First-principles data

Compound; Space group; Functional; Remark; Enthalpy of mixing ΔH_mix from the C2/m end members TiSn3S4Te4 and TiSn3S4Se4 [meV atom⁻¹]
TiSn3S4TeSe3; Cm; TPSS; doubtful: it includes the strain energy of another functional's geometry; 1.123